First-principles data

At the DFT (r2SCAN) level, NiHgF6 (R-3) shows a bulk elastic modulus of 42 GPa.
According to PET-OMat-S (machine-learned potential), VB4 (Immm) has a bulk elastic modulus of 250 GPa.
According to MACE-MPA-0 (machine-learned potential), Sc5Ag4Li (P4/mmm) has a bulk elastic modulus of 58 GPa.
According to PET-OMat-S (machine-learned potential), Mo6Ru7 (R-3m) has a bulk elastic modulus of 262 GPa.
According to PET-OMat-S (machine-learned potential), YVNO (P4/mmm) has a bulk elastic modulus of 162 GPa.
At the MACE-MPA-0 (machine-learned potential) level, CdSr2O3 (C2/m) shows a bulk elastic modulus of 93 GPa.
At the MACE-MPA-0 (machine-learned potential) level, Mg4GaPb (Fd-3m) shows a bulk elastic modulus of 38 GPa.
At the hybrid DFT (HSE06) level, FeIn4 (Im-3m) (remark: doubtful) shows a bulk elastic modulus of 50 GPa.
At the MACE-MPA-0 (machine-learned potential) level, Ti4NiAu3 (P4/mmm) shows a bulk elastic modulus of 131 GPa.
At the DFT (PBEsol) level, Ti2CoAl5 (C2/m) shows a bulk elastic modulus of 121 GPa.
At the MACE-MPA-0 (machine-learned potential) level, MgSb4O8 (P-1) shows a bulk elastic modulus of 75 GPa.
At the PET-OMAD-S (machine-learned potential) level, Ti2Ta5 (I4/mmm) shows a bulk elastic modulus of 149 GPa.